Simulation summary

Y4Sb3Bi (Cmmm) by PET-OMat-S (machine-learned potential) => bulk modulus B_0 56 GPa
Co5Ni3 (Cmmm, #65), +1.5% uniaxial strain along [100] by SCAN+rVV10 (remark: doubtful: the run may have ended in a false, metastable or unconverged electronic or spin state) => density of states N(E) averaged over approximately E_F ± 0.2 eV 0.807 states/eV per atom, DOS spin polarization near E_F -66.77 %, max. atomic spin moment m_s 1.978 μ_B
TaMo3S7Se (Cm, #8) by rVV10 => ΔH_f -1.0 eV/atom
Pt10CuNi (P2/m) by r2SCAN => ΔH_f 0.0 eV/atom
Co6Li2CdSi3 (Cmmm) by PET-OMat-S (machine-learned potential) (remark: without LO-TO splitting) => top zone-centre optical mode 428 1/cm
SnGe5N8 (F-43m) by PET-OMAD-S (machine-learned potential) => mean atomic volume 11 Å³ per atom
Sc2Rh4TlAl (P4/mmm) by MACE-MPA-0 (machine-learned potential) => C44 90.54 GPa, ν_H 0.325, longitudinal sound velocity v_l (polycrystalline) 5.036 km/s, transverse sound velocity v_t of the polycrystalline aggregate 2.565 km/s, Debye temperature Θ_D from the average sound velocity 338.6 K
MgCdCu3Al (P63mc, #186) by PBEsol => calculated bandgap energy 0.0 eV
Ni5Cu3In4 (P3m1, #156), at 8 GPa by r2SCAN => mean atomic volume 13 Å³ per atom
Ba2ScTaO6 (P4/mmm, #123) by mBJ => harmonic mean of the directional hole effective masses 1.892 mₑ
Ir3Co (I4/mmm) by OFR2 => density of states N(E) averaged over approximately E_F ± 0.2 eV 1.118 states/eV per atom, mean magnitude of the group velocity on the Fermi surface 4.349 10⁵ m/s, DOS spin polarization near E_F 1.95 %, max. atomic spin moment m_s 1.382 μ_B
Cr2Ir (Fd-3m, #227), +0.5% biaxial strain in the (001) plane by optB86b-vdW => density of states N(E) averaged over approximately E_F ± 0.2 eV 0.783 states/eV per atom